First-principles data

* Ca2AlBiO6 in P2_1/c, (0 1 0) surface, film thickness 8.4 Å: HSE average nearest-neighbor distance 1.976 Å, film thickness (nucleus to nucleus) 7.708 Å, shortest interatomic distance 1.755 Å
* Ge5Si in P-6m2, Si-site Sn (SnSi), 1 of 8 replaced: GFN1-xTB (tight binding) calculated energy separation between the highest filled and lowest empty states 0.000 eV
* C15 TaCo2 in Fd-3m: GGA-PBEsol DOS near EF (about ±0.4 eV) 1.397 states/eV per atom, spin polarization near the Fermi level -10.33 %, largest atomic spin magnetic moment 0.302 μB
* CuIn2AsTe2 in I-4m2, (1 0 0) surface, film thickness 6.5 Å: GGA-PBEsol vacuum work function 4.47 eV